hydroxylated (0001) surface of α-Al2O3 at a bridging OH coverage of 15.3 nm⁻², band of the O-H stretch of hydrogen-bonded OH bonded to two Al and Hf (2 modes per cell) at the reacting site before the step O-HfCl3* + H2O → O-HfCl2(OH)* + HCl (earlier: HfCl4 binds at O-H and loses Cl as HCl), computational cell 1.4 nm² in area by r2SCAN+rVV10 => mean bond distance of the stretching bonds 0.986 Å, k∥ (Cartesian, interatomic, along the bond) 38.9 eV/Å², H-bond length d(H···O) 2.03 Å
amorphous SiO2 with 4.1 F per nm², reaction F* + SiMe3(NMe2) → NMe2* + SiMe3F (SiMe3(NMe2) = (dimethylamino)trimethylsilane), 1.45 nm² cell by optB88-vdW//r2SCAN+rVV10 (remark: not checked against measurements; one patch of a glass that a learned potential made; the slab has a lower form) => adsorbed-product state energy with respect to the isolated reactants -1.26 eV, net reaction energy with reactants and products at infinite separation -0.64 eV, energy required to desorb the gaseous product 0.62 eV
bixbyite In2O3, interstitial magnesium by HSE06 (remark: a further charge may be stable; a lower state may be missing; this method missed its lab check) => highest stable charge q 2 e, lowest value of q among the stable charge states 0.00 e
AlN(10-10), with one NH2 on each top Al and one H on each top N, band of the twist of NH2 bonded to Al and Hf (mixed with the bend of NH bonded to three Al; wag of NH2 bonded to Al and Hf; one mode per cell) at the reacting site after the step N-H* + HfCl4 → N-HfCl3* + HCl, 0.9 nm² cell by r2SCAN+rVV10 (remark: not checked against measurements; noisy force constants; the product may have lower forms) => IR intensity per cell with the field normal to the surface 25 km/mol
Br⁺ fragment ion production via e⁻ + RhOBr2 → RhOBr + Br⁺ + 2e⁻ in the gas phase by CCSD(T)//ωB97X-D3(BJ) (remark: not checked against measurements; some of this molecule's thresholds have a large triples correction) => 0 K thermochemical limit for the reaction 14.14 eV
loss of H⁺ from the neutral complex [GaCl3(H2O)] to give [GaCl3(OH)]⁻ in water by DLPNO-CCSD(T)/CBS//B3LYP-D4 plus ωB97M-V/SMD solvation with no outer waters and a literature proton hydration energy (remark: the same calculation in ωB97M-V/SMD missed its lab check; the method's mean absolute error on like measurements is 4.4 log units) => negative base-10 logarithm of the acid dissociation constant at 25 °C -2.0
Ge-I, substitutional molybdenum atom, neutral defect with 2 unpaired electrons, concentration 1 × 10²⁰ cm⁻³, T = 300 K, RTA by PBEsol (partly with r2SCAN force constants) + T-matrix and Boltzmann transport (remark: the same calculation in r2SCAN missed its lab check; leaves out scattering by the defect's spin or reorientation; from a small supercell, whose images affect the defect strongly; the host's gap nearly or wholly closes in this functional) => phonon frequency at 50% cumulative lattice thermal conductivity 0.95 THz, mean free path below which phonons carry 50% of the heat 690 nm
substitutional Zn at a top-layer Si site of the Si-terminated NbSi2(10-12) surface by rev-vdW-DF2 => vertical position of Zn above the clean surface's outermost atoms 0.23 Å, shift of Zn from its lattice site 0.28 Å, Zn–Si NN distance 2.68 Å, Zn–Nb NN distance 2.72 Å, net Bader charge of Zn -0.10 e, maximum host-atom displacement 0.08 Å
α-AlF3(01-12), five-coordinated site, reaction Al* + F* + SiH4(g) → AlH* + SiH3F(g) at a top Al atom (originally bonded to 5 F), periodic surface cell, 1.92 nm² in area by HSE06-D3(BJ)//r2SCAN+rVV10 (remark: not checked against measurements; a state may be metastable) => energy of reaction for ligand uptake 1.10 eV
a-HfO2 functionalized with OH at 6.7 groups/nm², B atom (bonded to 3 Cl, and to O of the surface) of intact adsorbed BCl3, areal coverage of 0.84 per square nanometer by r2SCAN+rVV10 (remark: one small patch, and a learned potential made the glass; a bond of the surface opens) => distance from B to its nearest bonded Cl neighbour 1.85 Å, longest B-Cl bond distance 1.97 Å, d(B–O_surf) 1.40 Å, height z (z = 0 at the top heavy atom of the adsorbate-free surface) -0.5 Å
formation of CH* and adsorbed atomic carbon from CHC* on Ru/Si-terminated RuSi(110) (structure type CsCl) by RPBE//rev-vdW-DF2 (remark: a much lower path may exist) => activation energy (Ea) relative to the adsorbed reactant state 1.75 eV
gas-phase reaction cyclo[C(CH2CH3)CH2CH2CH2CH] → cyclo[C(CH2CH3)CHCH2CHCH] + H2 by ωB97M(2)//PBE0-D3(BJ) (remark: the same calculation in ωB97M-V missed its lab check on main-group barriers) => ΔH‡ at 298 K for one step 249.3 kJ mol⁻¹